Compound	System	Functional	Remark	Result
the transition state of the gas-phase insertion TiBr4 + SiCl2 → Ti(SiBrCl2)Br3	singlet path	ωB97X-D3(BJ)	-	imaginary-mode wavenumber (magnitude) 138 cm-1; length of the extra titanium-chlorine bond connecting the two reaction partners 2.54 angstrom; Ti-Cl Mayer bond order (extra bond between the reactants) 0.54; Hirshfeld fragment charge (first reactant) -0.01 e
gas-phase TS connecting the reactants SiCl3(CH2CH2CH3) and Si(OCH3)(OSiH3)3 with the products SiCl2(OCH3)(CH2CH2CH3) and SiCl(OSiH3)3	singlet path; second reactant: a molecular model of a methoxy group; surface modeled: silica	ωB97X-D3(BJ)	-	imaginary-mode wavenumber (magnitude) 89 cm-1; Hirshfeld fragment charge (first reactant) -0.02 e
transition state of the gas-phase silylation Ir(MeCp)(chd) + SiH4 → Ir(SiH3)(chd) + MeCpH	singlet path; MeCpH: 1-methylcyclopentadiene, chd: 1,3-cyclohexadiene	ωB97X-D3(BJ)	-	imaginary-mode wavenumber (magnitude) 739 cm-1; length of the extra iridium-hydrogen bond connecting the two reaction partners 1.66 angstrom; Ir-H Mayer bond order (extra bond between the reactants) 0.54; Hirshfeld fragment charge (first reactant) 0.14 e
transition structure for formation of InH(CH3)2 and CH3SiH2SiH3 via gas-phase ligand exchange of In(CH3)3 with Si2H6	singlet pathway	ωB97X-D3(BJ)	-	imaginary-mode wavenumber (magnitude) 407 cm-1; length of the extra indium-silicon bond connecting the two reaction partners 2.83 angstrom; In-Si Mayer bond order (extra bond between the reactants) 0.22; Hirshfeld fragment charge (first reactant) 0.14 e
transition state of the gas-phase reaction Si(CH3)2(N(CH3)2)2 + cyclo[NHSiH2NHSiH2] → Si(CH3)2(N(CH3)2)(cyclo[NSiH2NHSiH2]) + HN(CH3)2	singlet path; second reactant: a molecular model of a silazane ring of two Si; surface modeled: silicon nitride	ωB97X-D3(BJ)	-	imaginary-mode wavenumber (magnitude) 140 cm-1; Hirshfeld fragment charge (first reactant) 0.37 e
transition state of the gas-phase oxygen transfer MoOCl4 + CO → MoCl4 + CO2	triplet PES	ωB97X-D3(BJ)	-	imaginary-mode wavenumber (magnitude) 469 cm-1; Hirshfeld fragment charge (first reactant) -0.14 e; sum of atomic spin populations over the first reactant 1.72
the transition state of the gas-phase reaction Al(CH3)3 + Si(OH)(OSiH3)3 → Al(OSi(OSiH3)3)(CH3)2 + CH4	singlet path; second reactant: a molecular model of a lone silanol; surface modeled: silica	ωB97X-D3(BJ)	-	imaginary-mode wavenumber (magnitude) 1089 cm-1; length of the extra aluminum-hydrogen bond connecting the two reaction partners 1.82 angstrom; Al-H Mayer bond order (extra bond between the reactants) 0.14; Hirshfeld fragment charge (first reactant) -0.02 e
transition state of the gas-phase ligand exchange SiH2Cl2 + Al(N(CH3)2)3 → SiHCl2N(CH3)2 + AlH(N(CH3)2)2	singlet PES, step 2/2	ωB97X-D3(BJ)	-	imaginary-mode wavenumber (magnitude) 32 cm-1; length of the extra silicon-aluminum bond connecting the two reaction partners 2.67 angstrom; Si-Al Mayer bond order (extra bond between the reactants) 0.25; Hirshfeld fragment charge (first reactant) -0.17 e
protolysis transition state (Al(CH3)3 + CH3CH(CH3)OH → Al(CH3CH(CH3)O)(CH3)2 + CH4, gas phase)	singlet pathway	ωB97X-D3(BJ)	-	imaginary-mode wavenumber (magnitude) 1275 cm-1; length of the extra aluminum-hydrogen bond connecting the two reaction partners 1.80 angstrom; Al-H Mayer bond order (extra bond between the reactants) 0.14; Hirshfeld fragment charge (first reactant) -0.04 e
transition state of the gas-phase protolysis MoOCl4 + (CH3)2NNH2 → MoO(CH3N(CH3)NH)Cl3 + HCl	singlet pathway	ωB97X-D3(BJ)	-	imaginary-mode wavenumber (magnitude) 989 cm-1; Hirshfeld fragment charge (first reactant) -0.42 e
the transition state of the gas-phase reaction MoO2Br2 + Si(CH3)(OSiH3)3 → MoO(OSi(OSiH3)3)(CH3)Br2	singlet path; second reactant: a molecular model of a methyl; surface modeled: a low-k organosilicate	ωB97X-V	another of the model's groups binds in the highest saddle, which may lie too low	imaginary-mode wavenumber (magnitude) 247 cm-1; length of the extra molybdenum-silicon bond connecting the two reaction partners 2.74 angstrom; Mo-Si Mayer bond order (extra bond between the reactants) 0.18; length of the extra molybdenum-oxygen bond connecting the two reaction partners 2.52 angstrom; Mo-O Mayer bond order (extra bond between the reactants) 0.15; Hirshfeld fragment charge (first reactant) -0.01 e
the transition state of the gas-phase abstraction Ru(EtCp)(dmpd) + OH → Ru(cyclo[C(CH2CH2)CHCHCHCH])(dmpd) + H2O	doublet path; dmpd: 2,4-dimethylpentadienyl	ωB97X-D3(BJ)	-	imaginary-mode wavenumber (magnitude) 1240 cm-1; Hirshfeld fragment charge (first reactant) 0.16 e; sum of atomic spin populations over the first reactant 0.41
TS structure for the gas-phase reaction between Al(CH3)3 and Si(OH)(NH2)3 forming Al(OSi(NH2)3)(CH3)2 with loss of CH4	singlet path; second reactant: a molecular model of a silanol on nitride; surface modeled: silicon nitride	ωB97X-D3(BJ)	-	imaginary-mode wavenumber (magnitude) 1220 cm-1; length of the extra aluminum-hydrogen bond connecting the two reaction partners 1.81 angstrom; Al-H Mayer bond order (extra bond between the reactants) 0.15; Hirshfeld fragment charge (first reactant) -0.05 e
transition structure for formation of Hf(CH3)I3 and Al(CH3)2I via gas-phase ligand exchange of HfI4 with Al(CH3)3	singlet PES, step 2/2	ωB97X-D3(BJ)	-	imaginary-mode wavenumber (magnitude) 56 cm-1; Hirshfeld fragment charge (first reactant) -0.05 e
transition state of the gas-phase reaction Ru(C2H5)Cp(CO) + Si(OH)2(OSiH3)2 → RuH(OSi(OH)(OSiH3)2)(C2H5)Cp(CO)	singlet path; second reactant: a molecular model of a geminal silanol; surface modeled: silica	ωB97X-D3(BJ)	-	imaginary-mode wavenumber (magnitude) 1130 cm-1; Hirshfeld fragment charge (first reactant) 0.26 e
transition state of the gas-phase oxidative addition Ir(acac)(CO)2 + NH3 → IrH(acac)(NH2)(CO)2	singlet path; acac: acetylacetonate	ωB97X-D3(BJ)	-	imaginary-mode wavenumber (magnitude) 1329 cm-1; Hirshfeld fragment charge (first reactant) 0.01 e
transition state of the gas-phase reaction Ru(cyclo[CHCHCHCHN])(EtCp) + Si(OH)4 → Ru(OSi(OH)3)(EtCp) + cyclo[CHCHCHCHNH]	singlet path; second reactant: a molecular model of a silanol, in a model with no Si-H; surface modeled: silica	ωB97X-D3(BJ)	-	imaginary-mode wavenumber (magnitude) 1137 cm-1; Hirshfeld fragment charge (first reactant) 0.19 e
gas-phase oxidative-addition TS for Ru(CO)3 + H2O → RuH(OH)(CO)3	singlet pathway	ωB97X-D3(BJ)	-	imaginary-mode wavenumber (magnitude) 1274 cm-1; Hirshfeld fragment charge (first reactant) 0.15 e
transition structure for gas-phase silyl-group transfer between SiHCl3 and SiH4 to form SiH3SiHCl2 and HCl	singlet pathway	ωB97X-D3(BJ)	-	imaginary-mode wavenumber (magnitude) 961 cm-1; length of the extra silicon-hydrogen bond connecting the two reaction partners 1.68 angstrom; Si-H Mayer bond order (extra bond between the reactants) 0.30; Hirshfeld fragment charge (first reactant) -0.18 e
transition state of the gas-phase protolysis Ti(N(CH3)2)4 + CH3OH → Ti(N(CH3)2)3(CH3O) + HN(CH3)2	singlet pathway	ωB97X-D3(BJ)	-	imaginary-mode wavenumber (magnitude) 530 cm-1; Hirshfeld fragment charge (first reactant) -0.01 e
gas-phase TS connecting the reactants Si(OCH3)3(CH2CH2CH3) and SiF(OSiH3)3 with the products SiF(OCH3)2(CH2CH2CH3) and Si(OCH3)(OSiH3)3	singlet path; second reactant: a molecular model of a fluoride; surface modeled: silica	ωB97X-D3(BJ)	-	imaginary-mode wavenumber (magnitude) 60 cm-1; Hirshfeld fragment charge (first reactant) 0.09 e
the transition state of the gas-phase oxidative addition Ru(cymene) + H2 → RuH2(cymene)	triplet path, step 2 of 2; cymene: p-cymene	ωB97X-D3(BJ)	-	imaginary-mode wavenumber (magnitude) 656 cm-1; Hirshfeld fragment charge (first reactant) 0.17 e; sum of atomic spin populations over the first reactant 1.90
transition state of the gas-phase ligand exchange Ru(dmpd)2 + AlH3 → RuH(dmpd) + AlH2(dmpd)	singlet path, step 1 of 2; dmpd: 2,4-dimethylpentadienyl	ωB97X-D3(BJ)	-	imaginary-mode wavenumber (magnitude) 212 cm-1; length of the extra ruthenium-aluminum bond connecting the two reaction partners 3.24 angstrom; Ru-Al Mayer bond order (extra bond between the reactants) 0.14; Hirshfeld fragment charge (first reactant) 0.39 e
protolysis transition state (TaF5 + CH3CH(CH3)OH → Ta(CH3CH(CH3)O)F4 + HF, gas phase)	singlet pathway	ωB97X-D3(BJ)	-	imaginary-mode wavenumber (magnitude) 271 cm-1; Hirshfeld fragment charge (first reactant) -0.11 e